Simulation summary

| crystal | symmetry | case | theory | remark | result |
|---|---|---|---|---|---|
| Ta2Nb4CN5 | C2/m | (100) slab, 5.6 Å thick film | r2SCAN | - | average nearest-neighbor distance ⟨dNN⟩ 2.110 Å; separation of the film's two opposite outermost atomic planes 4.082 Å; shortest interatomic distance 2.006 Å |
| CoNiGe | P-62m | (10-10) slab, 5.7 Å thick film | PBEsol | - | WF 4.97 eV |
| Tl2O | R-3m | ultrathin sheet, number of layers: 1 | rev-vdW-DF2 | - | electron band mass 0.14 m_0 |
| Ag5Al | - | thin (10-10)-oriented layer, ~9 Å thick ({11-20} of the parent hexagonal lattice), outermost Ag replaced by Li | vdW-DF-C09 | - | WF 2.43 eV |
| Cd8SeTe7 | R3m | neutral vacant Te site (site 7 of 7), cell size N_atoms = 48 | HSE06 | - | theoretical largest energy gap near the Fermi level 1.248 eV; theoretical electronic gap between occupied and empty levels 1.248 eV |
| hexagonal MnCoGe | - | Ni incorporated on the Co sublattice, 1/12 substitution | HSE06 | - | mean density of states in a window of roughly ±0.4 eV centred on EF 0.263 states/eV per atom; near-EF spin polarization -16.93 %; total spin moment per cell 55.05 μ_B; highest spin magnetic moment among all atomic sites 3.939 μ_B |
| CsMg3CdAs3 | Pmm2 | neutral As on the Mg site (site 1 of 3), cell size N_atoms = 32 | SCAN | - | total spin moment per cell 1 μ_B; highest spin magnetic moment among all atomic sites 0.230 μ_B |
| MgLa2SiO6 | I4/m | - | PBEsol | - | directionally averaged hole effective mass (harmonic mean) 1.429 m_0 |
| triclinic CaSi2O5 | - | Sb incorporated on the Si sublattice (site 5 of 5), 1/8 substitution | LDA | doubtful: it includes the strain energy of another functional's geometry | energy of substitution 7.14 eV |
| MgYCo2Cu2 | Imm2 | - | r2SCAN | - | formation energy -0.12 eV/atom |
| NaHCN2 | Pbcm | Ga incorporated on the C sublattice, 1/8 substitution | r2SCAN | - | energy of substitution 3.84 eV |
| MgPdCuO4 | Imma | Zn substituting for Cu, 1 in 4 | PBEsol | - | energy of substitution -1.79 eV |
| Au3Ag2In4 | P3m1 | - | PET-OMAD-S (machine-learned potential) | without LO-TO splitting | ω_max(Γ) 151 1/cm |
| delafossite YCuO2 | R-3m | Pb incorporated on the Y sublattice, 1/7 substitution | LDA | - | total spin moment per cell 0.987 μ_B; highest spin magnetic moment among all atomic sites 0.096 μ_B |
| W3Mo2Ge2Si8 | C2/m | - | PET-OMAD-S (machine-learned potential) | - | lowest zone-centre optic mode frequency (negative when imaginary) 98.14 1/cm |
| LaCu2BiO2Se2 | P4mm | Sb incorporated on the Se sublattice (site 2 of 2), 1/8 substitution | r2SCAN | - | theoretical electronic gap between occupied and empty levels 0.000 eV |
| In3Ga3STe5 | - | ultrathin sheet | r2SCAN-L | doubtful | E_vac − E_CBM 3.90 eV |
| pyrite-type PtN2 | - | W incorporated on the Pt sublattice, 1/8 substitution | vdW-DF-cx+U | - | total spin moment per cell 2 μ_B; highest spin magnetic moment among all atomic sites 1.422 μ_B |
| Ti2IrGe2 | P4/mnc | (100) slab, 6.4 Å thick film | r2SCAN | - | WF 3.90 eV |
| Sn2Ge3SeTe4 | R3m | (11-20) surface, 8.5 Å film | r2SCAN | - | E_vac − E_CBM 4.03 eV |
| MnPdS2 | R-3m | (10-10) slab, 3.6 Å thick film | PBEsol | - | average nearest-neighbor distance ⟨dNN⟩ 2.182 Å; separation of the film's two opposite outermost atomic planes 3.758 Å; shortest interatomic distance 2.093 Å |
| Hf2TiNi4Si4 | Immm | Ag incorporated on the Ni sublattice, 1/12 substitution | r2SCAN | - | cell parameter a 3.840 Å; cell parameter along the b axis 6.300 Å; unit-cell edge length c 12.57 Å; ⟨d⟩ from the doped site to its 10 NNs 2.658 Å; volume change per atom 1.964 % |
| Ti2Nb3Ru5 | - | (100) film, about 13 Å thick ({211} on the underlying cubic axes), with Al for the outermost Ru | r2SCAN | - | mean density of states in a window of roughly ±0.2 eV centred on EF 0.556 states/eV per atom |
| MgZn3V2O8 | R-3m | - | HSE06 | - | highest spin magnetic moment among all atomic sites 1.107 μ_B |
| Ag4Cu3 | C2/m | (001) slab, 22.6 Å thick film | vdW-DF-cx | doubtful: it includes the strain energy of another functional's geometry | surface formation energy 1.40 J/m^2 |
| Pb8S4Te3Se | - | ultrathin sheet | PBEsol | - | formation energy -0.33 eV/atom |
| NaIBr2 | P63/mmc | (11-20) surface, 6.9 Å film | PBEsol | - | E_vac − E_VBM 5.82 eV |
| MgIn5O8 | F-43m | - | r2SCAN | - | index of refraction at 589 nm 1.138; optical constant k at λ = 589 nm 0.251; index of refraction at 193 nm 1.869; optical constant k at λ = 193 nm 0.556 |
| VWCr2 | P4/mmm | Mo incorporated on the W sublattice, 1/8 substitution | PBEsol | - | energy of substitution 0.05 eV |
| Cd5Zn3S3Se5 | P3m1 | As substituting for S (site 1 of 3), 1 in 9 | PBEsol | - | theoretical largest energy gap near the Fermi level 0.479 eV; theoretical electronic gap between occupied and empty levels 0.000 eV |
| Zn4Te3S | P-43m | - | PBEsol | - | birefringence Δn (ne − no) 0.000 |
| In5AlP6 | R3 | - | PET-OMAD-S (machine-learned potential) | - | ΘD (elastic) 302.4 K |